With PBEsol, we obtain for YZn2Si2 [C2/m] a softest optical mode frequency at q = 0 (negative if unstable) of 100.0 1/cm, an electron-phonon coupling strength λ of 0.491 and a mean free path of electrons at room temperature of 7.580 nm.

With PBEsol, we obtain for CuNiSn4 [R-3m] a softest optical mode frequency at q = 0 (negative if unstable) of 67.73 1/cm.

With HSE06+D3(BJ), we obtain for VF2Cl2 [P2/c] (at 4.5 GPa) a softest optical mode frequency at q = 0 (negative if unstable) of 88.68 1/cm.

Calculations on LaNi2P2 [I4/mmm] with MACE-MPA-0 (machine-learned potential) yield a softest optical mode frequency at q = 0 (negative if unstable) of 53.81 1/cm.